Computed values

[rev-vdW-DF2] reaction Ir(MeCp)(cod)* → Ir(MeCp)* + cod* on Ir(111) precovered with 0.6 (MeCp) per nm², 1.61 nm² cell, cod: 1,5-cyclooctadiene (remark: this method missed its lab check on clean surfaces' barriers; DFT didn't follow the whole path; it binds differently on the clean surface; the clean surface's value is doubtful): energy of the transition state less that on the clean surface, both relative to the gas = 0.33 eV
[RPBE//rev-vdW-DF2] reaction Rh(C2H4)2(acac)* + O* → Rh(CH3C(O)CHC(CH2)O)(C2H4)2* + OH* on Rh(111) precovered with 7.6 O per nm², 1.57 nm² cell, acac: acetylacetonate (remark: the layer has a lower arrangement that the search missed; the layer rearranges into a higher form than its reference, and a lower one may exist; the search may have missed a lower arrangement of the layer; it binds differently on the clean surface; the clean surface's cell may differ in width): energy of the transition state less that on the clean surface, both relative to the gas = 2.29 eV
[RPBE//rev-vdW-DF2] elementary step SiHCl3(ads) → SiHCl2(ads) + Cl(ads) on CsCl-structured RuSi(110) terminated by both Ru and Si, at Ru precoverage of 16.5 nm⁻², 0.97 nm² surface supercell (remark: the program warned about an electronic state; the saddle is mainly another motion than the bond's breaking; the clean surface's value is doubtful; further bonds break past the saddle): energy of the transition state less that on the clean surface, both relative to the gas = -0.94 eV
[r²SCAN+rVV10//rev-vdW-DF2] the reaction Cu(dmap)2* → Cu(dmap)* + dmap* on Al-terminated θ-CuAl2(001) precovered with 2.7 CH3CH(CH2)CH3 per nm², 1.83 nm² cell, dmap: 1-dimethylamino-2-propoxide (remark: the same calculation in rev-vdW-DF2 missed its lab check on clean surfaces' barriers; the surface itself rearranges; the layer rearranges into a higher form than its reference, and a lower one may exist; the search may have missed a lower arrangement of the layer; it binds differently on the clean surface; the clean surface's value is doubtful): energy of the transition state less that on the clean surface, both relative to the gas = 0.21 eV
[RPBE//rev-vdW-DF2] iodine transfer to the surface (SiH2I2* → SiH2I* + I*) on tetragonal MoSi2(112) with Si termination and an initial I adatom density of 5.6 nm⁻², 1.24 nm² surface supercell (remark: the barrier may be far too high, as the path may not begin at the reactant's lowest pose; the surface itself rearranges; the layer rearranges into a higher form than its reference, and a lower one may exist; the search may have missed a lower arrangement of the layer; it binds differently on the clean surface): energy of the transition state less that on the clean surface, both relative to the gas = 2.34 eV
[RPBE//rev-vdW-DF2] decomposition of SiHCl3* to SiHCl2* + Cl* over Ni/Si-terminated NiSi(111) in the presence of coadsorbed PF3 (2.6 nm⁻²), 1.16 nm² surface supercell (remark: the layer rearranges into a higher form than its reference, and a lower one may exist; the saddle is mainly another motion than the bond's breaking; it binds differently on the clean surface): energy of the transition state less that on the clean surface, both relative to the gas = 0.50 eV
[RPBE//rev-vdW-DF2] reaction Ti(CH3)2Cp2* → Ti(CH2)(CH3)Cp2* + H* on Si-terminated C54-TiSi2(111) precovered with 17.6 Ti per nm², 1.82 nm² surface supercell (remark: the program warned about an electronic state; it binds differently on the clean surface): energy of the transition state less that on the clean surface, both relative to the gas = -1.59 eV
[rev-vdW-DF2] reaction Co(tmeda)Cl2* → CoCl2* + tmeda* on Si-terminated CoSi2(111) precovered with 2.7 N(CH3)2 per nm², 1.49 nm² cell, tmeda: tetramethylethylenediamine (remark: this method missed its lab check on clean surfaces' barriers; the clean surface was searched harder than the layer; DFT didn't follow the whole path; it binds differently on the clean surface; further bonds break past the saddle): energy of the transition state less that on the clean surface, both relative to the gas = 0.70 eV
[rev-vdW-DF2] reaction Ru(tmm)(CO)3* → Ru(tmm)(CO)2* + CO* on Al-terminated RuAl(100) precovered with 1.9 tmm per nm², 1.61 nm² cell, tmm: trimethylenemethane (remark: this method missed its lab check on clean surfaces' barriers; it binds differently on the clean surface): energy of the transition state less that on the clean surface, both relative to the gas = -0.13 eV
[r²SCAN+rVV10//rev-vdW-DF2] reaction Pt(CH3)3(Cp)* → Pt(CH2)(CH3)2(Cp)* + H* on Si-terminated PtSi(011) (axes b < a < c) precovered with 15.8 Si per nm², 1.58 nm² surface supercell (remark: the same calculation in rev-vdW-DF2 missed its lab check on clean surfaces' barriers; the search may have missed a lower arrangement of the layer; it binds differently on the clean surface): energy of the transition state less that on the clean surface, both relative to the gas = 1.18 eV
[RPBE//rev-vdW-DF2] the reaction MoH2Cp2* → MoH2(Cp)* + (Cp)* on Mo(110) precovered with 1.1 (Cp) per nm², 1.75 nm² cell (remark: the clean surface was searched harder than the layer): energy of the transition state less that on the clean surface, both relative to the gas = 0.45 eV
[rev-vdW-DF2] decomposition of AlCl3* to AlCl2* + Cl* over Al/Rh-terminated RhAl(110) in the presence of coadsorbed CH2CHCH2 (3.0 nm⁻²), 1.01 nm² surface supercell (remark: this method missed its lab check on clean surfaces' barriers; the clean surface's value is doubtful): energy of the transition state less that on the clean surface, both relative to the gas = 0.39 eV
[r²SCAN+rVV10//rev-vdW-DF2] the reaction Sc(acac)3* → Sc(CH3C(O)CHC(CH2)O)(acac)2* + H* on Al/Sc-terminated Al3Sc(111) precovered with 1.5 acac per nm², 2.03 nm² cell, acac: acetylacetonate (remark: the same calculation in rev-vdW-DF2 missed its lab check on clean surfaces' barriers; the barrier may be too high, as the path starts above the reactants' lowest state; the layer rearranges into a higher form than its reference, and a lower one may exist; it binds differently on the clean surface): energy of the transition state less that on the clean surface, both relative to the gas = 1.11 eV
[rev-vdW-DF2] elementary step H2O* → OH* + H* over Ru(10-15) in the presence of 1.8 adsorbed PhEt molecules per nm², 1.69 nm² cell, PhEt: ethylbenzene (remark: this method missed its lab check on clean surfaces' barriers; the clean surface's cell may differ in width): energy of the transition state less that on the clean surface, both relative to the gas = 0.40 eV
[rev-vdW-DF2] SiH2I2* → SiH2I* + I* on Co/Si-terminated CoSi(100) with 0.6 iPr-dad per nm², 1.56 nm² cell, iPr-dad: 1,4-diisopropyl-1,4-diazabutadiene (remark: this method missed its lab check on clean surfaces' barriers; the clean surface's value is doubtful; the clean surface's cell may differ in width): energy of the transition state less that on the clean surface, both relative to the gas = -0.09 eV
[rev-vdW-DF2] H loss from N(CH3)2* to give CH3NCH2* and H* on the Si-terminated (10-12) facet of NbSi2 already carrying 13.7 Si adatoms per nm², 1.53 nm² surface supercell (remark: this method missed its lab check on clean surfaces' barriers; the layer has a lower arrangement that the search missed; the surface itself rearranges): energy of the transition state less that on the clean surface, both relative to the gas = 0.16 eV